Computed values

Calculations on Ba2CoNbO6 (space group I4/mmm) with r2SCAN+U yield a zz component of the Ba electric-field-gradient tensor in its principal axis system of -0.86 ×10²¹ V/m², an EFG asymmetry parameter η at the Ba site of 0.01, a Ba quadrupolar coupling constant C_Q (absolute value) of 4.88 MHz, a highest Ba NQR frequency of 2.44 MHz, a zz component of the Co electric-field-gradient tensor in its principal axis system of 11.4 ×10²¹ V/m² and an EFG asymmetry parameter η at the Co site of 0.00. Calculations on orthorhombic Fe2InSc8 (space group #44) with DFT-r2SCAN yield a relative change in magnetic moment per unit volumetric strain, (dM/M)/(dV/V) of 3.19 and a B of 57.5 GPa. Calculations on tetragonal La2MgO8RuSr2 (space group #123) with DFT-r2SCAN yield a zz component of the Sr electric-field-gradient tensor in its principal axis system of -7.65 ×10²¹ V/m², an EFG asymmetry parameter η at the Sr site of 0.08, a Sr quadrupolar coupling constant C_Q (absolute value) of 56.4 MHz, a highest Sr NQR frequency of 9.39 MHz, a zz component of the La electric-field-gradient tensor in its principal axis system of -6.19 ×10²¹ V/m² and an EFG asymmetry parameter η at the La site of 0.02. Calculations on orthorhombic P3Pd5Sr (space group #63) with DFT-r2SCAN yield a C_abs/V of a small sphere in water (400–700 nm) of 22 μm²/μm³ and a C_abs/V of a small sphere in water (700–1350 nm) of 5.8 μm²/μm³.